According to RPBE ΔSCF on r2SCAN+rVV10 geometries, a C atom (in C3H9Si; bonded to 3 H and Si) of the adsorbed product of the step SiMe3(NMe2) → SiMe3* + NMe2* on Mo(110) (clean surface) (coverage 0.89 per nm²) (remark: its lab check passed, but had no case like this; the product may have lower forms) has a core-level C 1s binding energy (from the Fermi level, calibrated to one measured line) of 283.99 eV.
At the transition-state theory on rev-vdW-DF2//r2SCAN+rVV10 level, the reaction Ru(EtCp)* + H2 → RuH(EtCp)* + H* (with that H on an atom that held the fragment) on methylated amorphous SiO2 (a model of SiOCH), with 2.8 Si-CH3 and 1.4 OH per nm², carrying the product of O-H* + Ru(EtCp)(dmpd) → O-Ru(EtCp)* + Hdmpd (1.45 nm² cell, gas at 10 Pa) (remark: not checked against measurements; one patch of a glass that a learned potential made; the precursor's own reaction is doubtful; the product can fall back, so it assumes a further step that takes 1 s; the slab may have a lower form) shows a log10 of the net rate per site in s⁻¹, ignoring competing reactions (150 °C) of -17.3, a log10 of the net rate per site in s⁻¹, ignoring competing reactions (250 °C) of -16.0, a log10 of the net rate per site in s⁻¹, ignoring competing reactions (350 °C) of -15.1 and a log10 of the net rate per site in s⁻¹, ignoring competing reactions (450 °C) of -14.4.
At the optB88-vdW//rev-vdW-DF2 level, the reaction 1/4 [CuCl]4(g) + 1/2 N2H4(g) → Cu(s) + 1/2 NHNH(g) + HCl(g) (remark: this method missed its lab check, putting depositions too far uphill) shows an electronic reaction energy of 0.58 eV, a reaction free energy with each gas at 1 bar (200 °C) of 0.02 eV, a reaction free energy with each gas at 1 bar (300 °C) of -0.07 eV and a reaction free energy with each gas at 1 bar (400 °C) of -0.16 eV.
According to HSE06 ΔSCF on r2SCAN geometries, an iridium substitutional on hafnium in monoclinic HfO2 [P2_1/c] (charge -1, atom: O with 3 Hf at 2.06 to 2.11 Å, 2.9 Å from the defect) (remark: such values missed their lab check) has a core-level O 1s binding-energy shift (relative to the same site in the perfect crystal) of -0.99 eV and a core-level O 1s binding-energy shift (relative to the mean over O's sites in the perfect crystal) of -0.73 eV.